DFT results

At the GGA-PBEsol level, tetragonal BaO4Ru (I41/amd) shows an average volume per atom of 18.4 Å³/atom.